First-principles data

Calculations on the BaGe2P2 (100) surface in P4_2mc (top layer a half layer of Ba, then Ge, from the bulk band edges) with HSE06 hybrid DFT yield an electron affinity of 1.22 eV.

With HSE06 hybrid DFT, we obtain for the (11-1) surface of ZnSe2O5 in C2/c (ending in O over Se, from the bulk band edges) an electron affinity of 2.52 eV.

With r2SCAN meta-GGA, we obtain for the La3Si6N11 (111) surface in P4bm (top layer 2 N, then 2 Si, from the bulk band edges) an electron affinity of 2.40 eV.

With r2SCAN meta-GGA, we obtain for the LiZr2(AsO4)3 (01-12) surface in R-3c (top layer a half layer of Li, then O, from the bulk band edges) an electron affinity of 3.78 eV.

Calculations on the thorium(IV) nitride (10-11) surface in R-3m (top layer N, then Th, from the bulk band edges) with HSE06 hybrid DFT yield an electron affinity of 0.61 eV.

Calculations on the (111) surface of CsC2O2 in C2/m (ending in O over C, from the bulk band edges) with HSE06 hybrid DFT yield an electron affinity of 1.10 eV.

Calculations on the (101) surface of La2MoO5 in I4/m (ending in O over La, from the bulk band edges) with r2SCAN+U yield an electron affinity of 2.78 eV.

With r2SCAN+U, we obtain for the (011) surface of Cs2CrH4F10 in P21/c (ending in HF (out of CsH2F) over HF2, CsH (out of CsH2F) and F, from the bulk band edges) an electron affinity of 6.73 eV.

With HSE06 hybrid DFT, we obtain for the HgBeS2 (110) surface in Pna2_1 (top layer S, then Be, from the bulk band edges) an electron affinity of 3.98 eV.

With HSE06 hybrid DFT, we obtain for the CoMnO3 (10-14) surface in R-3 (top layer O, then 2 O, from the bulk band edges) an electron affinity of 4.87 eV.

With r2SCAN meta-GGA, we obtain for the (10-11) surface of Sc3AlO6 in R-3 (ending in half a plane of Sc over O and O, from the bulk band edges) an electron affinity of 1.04 eV.

With HSE06 hybrid DFT, we obtain for the (011) surface of CaSn2O4 in Imma (ending in half a plane of Ca over Sn, from the bulk band edges) an electron affinity of 1.25 eV.

Calculations on the cubic perovskite strontium hafnate (110) surface (top layer a half layer of O, then SrHfO, from the bulk band edges) with HSE06 hybrid DFT yield an electron affinity of 1.61 eV.

Calculations on the β-tellurium trioxide (11-20) surface (top layer 2 O, then O, from the bulk band edges) with r2SCAN meta-GGA yield an electron affinity of 8.40 eV.

Calculations on the K3NS2O6·H2O (010) surface in P-1 (top layer OH, then O, from the bulk band edges) with HSE06 hybrid DFT yield an electron affinity of 0.11 eV.

Calculations on the Ba2SrAs4 (101) surface in Fdd2 (top layer As, then As and 2 Ba, from the bulk band edges) with r2SCAN+rVV10 yield an electron affinity of 2.66 eV.

Calculations on the Rb2Se3 (010) surface in Cmc2_1 (top layer Se, then 2 Se, from the bulk band edges) with r2SCAN+rVV10 yield an electron affinity of 3.88 eV.

Calculations on the (111) surface of Mg5CdS6 in C2/m (ending in Mg2S2 over MgCdS2, from the bulk band edges) with HSE06 hybrid DFT yield an electron affinity of 2.74 eV.

Calculations on the rhombohedral silver bismuth selenide (0001) surface (top layer a half layer of Ag, then Se, from the bulk band edges) with r2SCAN meta-GGA yield an electron affinity of 4.29 eV.

With HSE06 hybrid DFT, we obtain for the (001) surface of ZnIn2SnP4 in I-42m (ending in half a plane of ZnSn over 2 P, from the bulk band edges) an electron affinity of 3.84 eV.

With r2SCAN meta-GGA, we obtain for the LaNb3O9 (001) surface in P2_1/m (top layer 2 O, then La, from the bulk band edges) an electron affinity of 3.51 eV.

Calculations on the strontium yttrium tantalate (001) surface in I4/m (top layer O, then 2 Sr, from the bulk band edges) with r2SCAN meta-GGA yield an electron affinity of 0.19 eV.

Calculations on the beryllium hypophosphite (001) surface in P4_12_12 (top layer H, then P, from the bulk band edges) with HSE06 hybrid DFT yield an electron affinity of -0.32 eV.

With HSE06 hybrid DFT, we obtain for the C9H9ClCuN5 (011) surface in P-1 (top layer H, then H and CH, from the bulk band edges) an electron affinity of 2.71 eV.